First-principles data

* SnReS4 (P-6m2), neutral Sn vacancy, 24-atom cell, from the pure elements: PET-OMat-S (machine-learned potential) (remark: doubtful: it includes the strain energy of another functional's geometry) E_f 2.95 eV
* zirconium chloronitride (ZrNCl), 2D sheet: HSE06@PBE EA 3.96 eV
* O4TiV (Cmmm, #65), neutral vanadium monovacancy (v_{V}), 24-site supercell: DFT-PBEsol near-Fermi-level density of states (DOS, window half-width ≈ 0.4 eV) 0.213 states/eV per atom, net spin magnetisation per cell 0.001 μ_B, maximum site-projected spin moment 0.000 μ_B
* SnSiO4 (I-4), F substituting for O, 12.5% F: SCAN net spin magnetisation per cell 1 μ_B, maximum site-projected spin moment 0.456 μ_B
* Ti2Zr (P6/mmm, #191), neutral Ti-on-Zr antisite (TiZr), 36-site supercell: DFT-PBEsol near-Fermi-level density of states (DOS, window half-width ≈ 0.4 eV) 1.153 states/eV per atom
* NbW2S6 (Cm), sheet, 2 layers: DFT-r2SCAN work function Φ 5.97 eV
* (010) CoSiV surface (Pnma, #62), 8.8 Å slab: DFT-r2SCAN near-Fermi-level density of states (DOS, window half-width ≈ 0.2 eV) 1.066 states/eV per atom
* Sr3P4 (Cc), Se substituting for P (8-fold site), 1 in 16: r²SCAN+rVV10 (remark: doubtful: the moment doesn't fit the electron count, so bands are partly filled on this k-mesh) net spin magnetisation per cell 0.566 μ_B, maximum site-projected spin moment 0.113 μ_B
* AsGa3N2 (Cmc2_1, #36), neutral As monovacancy (VAs), 36-site supercell: DFT-r2SCAN average outward breathing displacement of the defect's nearest neighbours -0.176 angstrom, largest displacement of a host atom 0.482 angstrom
* (11-20) CdMgTe2 surface (P3m1, #156), 4.6 Å slab: HSE06@PBE IP 6.26 eV
* GaMnNi (P6_3/mmc, #194), Cu at the Mn position (CuMn), 1-in-12 replacement: DFT-PBEsol lattice constant a 4.070 angstrom, unit cell dimension c 5.065 angstrom, average distance from the impurity site to the 14 nearest atoms 2.652 angstrom, volume change per atom -0.124 %
* Pt2STe (R3m, #160), 2D sheet, 1 ML: PBE+D3(BJ) (remark: doubtful) work function Φ 4.52 eV
* (100) Pb4S3Te surface (C2/m, #12), 7.1 Å slab: MACE-MPA-0 (machine-learned potential) surface energy per unit area 0.46 J m⁻²
* Hf2Se3Te3Ti (Cm, #8): PBE+D3(BJ) cell volume per atom 25.3 Å^3/atom
* As2Sb2Zn4Zr (P4/mmm, #123): DFT-PBEsol near-Fermi-level density of states (DOS, window half-width ≈ 0.4 eV) 0.302 states/eV per atom
* N5Nb4Ta (P-6m2, #187), Bi at the Nb position (BiNb) (site 1 of 2), 25% Bi-doped: MS2 near-Fermi-level density of states (DOS, window half-width ≈ 0.4 eV) 0.305 states/eV per atom